At the r2SCAN+rVV10 level, CsNaSr2Cl6 in R3 shows a field gradient Vzz (Cs) of 7.35 ×10²¹ V/m², a field gradient's asymmetry (Cs) of 0.00, a quadrupole coupling size (Cs) of 0.610 MHz, a highest NQR line (Cs) of 0.131 MHz, a field gradient Vzz (Na) of 0.055 ×10²¹ V/m² and a field gradient's asymmetry (Na) of 0.00.

According to r2SCAN+U, Sr2Ca2Bi2Cu3O10 in I4/mmm has a field gradient Vzz (Sr) of -3.82 ×10²¹ V/m², a field gradient's asymmetry (Sr) of 0.02, a quadrupole coupling size (Sr) of 28.2 MHz, a highest NQR line (Sr) of 4.69 MHz, a field gradient Vzz (Ca) of -1.80 ×10²¹ V/m² and a field gradient's asymmetry (Ca) of 0.01.

At the r²SCAN level, ZnSbF5 in C2/c shows a field gradient Vzz (Zn) of 8.03 ×10²¹ V/m², a field gradient's asymmetry (Zn) of 0.43, a quadrupole coupling size (Zn) of 23.7 MHz, a highest NQR line (Zn) of 6.87 MHz, a field gradient Vzz (Sb) of -25.1 ×10²¹ V/m² and a field gradient's asymmetry (Sb) of 0.54.

According to r2SCAN+rVV10, Ca2RhP in R3m has a field gradient Vzz (Rh) of 9.64 ×10²¹ V/m², a field gradient's asymmetry (Rh) of 0.00, a field gradient Vzz (P) of 1.58 ×10²¹ V/m² and a field gradient's asymmetry (P) of 0.00.

At the r2SCAN+rVV10 level, lithium yttrium borohydride in P-42m shows a field gradient Vzz (Li) of 0.00 ×10²¹ V/m², a field gradient Vzz (Y) of 4.75 ×10²¹ V/m², a field gradient's asymmetry (Y) of 0.00, a field gradient Vzz (B) of -0.76 ×10²¹ V/m², a field gradient's asymmetry (B) of 0.65 and a quadrupole coupling size (B) of 0.745 MHz.

According to r2SCAN+U, NiScAlO4 in Imma has a field gradient Vzz (Ni) of 0.40 ×10²¹ V/m², a field gradient's asymmetry (Ni) of 0.53, a quadrupole coupling size (Ni) of 1.57 MHz, a highest NQR line (Ni) of 0.822 MHz, a field gradient Vzz (Sc) of 1.58 ×10²¹ V/m² and a field gradient's asymmetry (Sc) of 0.80.

At the r²SCAN level, In2Ga4Sn3 in C2/m shows a field gradient Vzz (In) of -6.59 ×10²¹ V/m², a field gradient's asymmetry (In) of 0.20, a quadrupole coupling size (In) of 123 MHz and a highest NQR line (In) of 20.4 MHz.

According to r²SCAN, WFeB2 in Amm2 has a field gradient Vzz (W) of -7.67 ×10²¹ V/m², a field gradient's asymmetry (W) of 0.18, a field gradient Vzz (Fe) of -1.53 ×10²¹ V/m² and a field gradient's asymmetry (Fe) of 0.18.

According to r²SCAN, ScGa5 in Cmmm has a field gradient Vzz (Sc) of 0.71 ×10²¹ V/m², a field gradient's asymmetry (Sc) of 0.13, a quadrupole coupling size (Sc) of 3.77 MHz and a highest NQR line (Sc) of 0.807 MHz.

At the r²SCAN level, Ag2CdGeO4 in I-4 shows a field gradient Vzz (O) of 6.39 ×10²¹ V/m², a field gradient's asymmetry (O) of 0.78, a quadrupole coupling size (O) of 3.95 MHz and a highest NQR line (O) of 1.08 MHz.

At the r2SCAN+rVV10 level, RbLuMgTe3 in P2_1/m shows a field gradient Vzz (Rb) of -1.05 ×10²¹ V/m², a field gradient's asymmetry (Rb) of 0.42, a quadrupole coupling size (Rb) of 3.39 MHz, a highest NQR line (Rb) of 1.74 MHz, a field gradient Vzz (Lu) of 5.61 ×10²¹ V/m² and a field gradient's asymmetry (Lu) of 0.24.

At the r²SCAN level, CsK2CuO2 in I4/mmm shows a field gradient Vzz (O) of 5.44 ×10²¹ V/m², a field gradient's asymmetry (O) of 0.00, a quadrupole coupling size (O) of 3.37 MHz and a highest NQR line (O) of 1.01 MHz.

According to r²SCAN, Hf6FeTe2 in P-62m has a field gradient Vzz (Fe) of 7.44 ×10²¹ V/m², a field gradient's asymmetry (Fe) of 0.00, a field gradient Vzz (Te) of -11.5 ×10²¹ V/m² and a field gradient's asymmetry (Te) of 0.00.

At the r²SCAN level, Sr2Al3Ge in R-3m shows a field gradient Vzz (Sr) of -2.20 ×10²¹ V/m², a field gradient's asymmetry (Sr) of 0.00, a quadrupole coupling size (Sr) of 16.2 MHz, a highest NQR line (Sr) of 2.71 MHz, a field gradient Vzz (Al) of 2.03 ×10²¹ V/m² and a field gradient's asymmetry (Al) of 0.63.

At the r²SCAN level, ordered Ni3Ga0.75Al0.25 in P4/mmm shows a field gradient Vzz (Al) of -0.08 ×10²¹ V/m², a field gradient's asymmetry (Al) of 0.00, a quadrupole coupling size (Al) of 0.268 MHz and a highest NQR line (Al) of 0.080 MHz.

According to r²SCAN, Ni2As3 in R-3c has a field gradient Vzz (Ni) of -0.66 ×10²¹ V/m², a field gradient's asymmetry (Ni) of 0.00, a quadrupole coupling size (Ni) of 2.59 MHz, a highest NQR line (Ni) of 1.30 MHz, a field gradient Vzz (As) of 12.3 ×10²¹ V/m² and a field gradient's asymmetry (As) of 0.48.

At the r2SCAN+rVV10 level, Sr2SnTe4 in Ama2 shows a field gradient Vzz (Sn) of 3.08 ×10²¹ V/m² and a field gradient's asymmetry (Sn) of 0.09.

At the r²SCAN level, HfRh4Zn2Sn in P4/mmm shows a field gradient Vzz (Sn) of -2.22 ×10²¹ V/m² and a field gradient's asymmetry (Sn) of 0.00.

At the r²SCAN level, Na14LiBa14N6 in Fm-3m shows a field gradient Vzz (Li) of 0.00 ×10²¹ V/m², a field gradient Vzz (N) of -0.58 ×10²¹ V/m², a field gradient's asymmetry (N) of 0.00, a quadrupole coupling size (N) of 0.288 MHz and a highest NQR line (N) of 0.216 MHz.

According to r2SCAN+U+rVV10, Cs2AgFeCl6 in Fm-3m has a field gradient Vzz (Cs) of -0.05 ×10²¹ V/m², a field gradient's asymmetry (Cs) of 0.00, a quadrupole coupling size (Cs) of 0.0042 MHz, a highest NQR line (Cs) of 0.0009 MHz, a field gradient Vzz (Ag) of -0.108 ×10²¹ V/m² and a field gradient's asymmetry (Ag) of 0.00.

According to r²SCAN, LaRh2Ir in R-3m has a field gradient Vzz (Rh) of -5.11 ×10²¹ V/m² and a field gradient's asymmetry (Rh) of 0.44.

At the r²SCAN level, filled skutterudite BaRu4As12 shows a field gradient Vzz (Ba) of 0.00 ×10²¹ V/m², a field gradient Vzz (Ru) of 5.80 ×10²¹ V/m², a field gradient's asymmetry (Ru) of 0.00, a quadrupole coupling size (Ru) of 64.5 MHz, a highest NQR line (Ru) of 19.3 MHz and a field gradient Vzz (As) of -13.3 ×10²¹ V/m².

According to r²SCAN, Y2Ru5InSi2 in P4/mbm has a field gradient Vzz (Si) of 0.89 ×10²¹ V/m² and a field gradient's asymmetry (Si) of 0.70.

According to r²SCAN, YCu2In3 in P6/mmm has a field gradient Vzz (Y) of 2.04 ×10²¹ V/m², a field gradient's asymmetry (Y) of 0.00, a field gradient Vzz (Cu) of -0.45 ×10²¹ V/m², a field gradient's asymmetry (Cu) of 0.00, a quadrupole coupling size (Cu) of 2.37 MHz and a highest NQR line (Cu) of 1.18 MHz.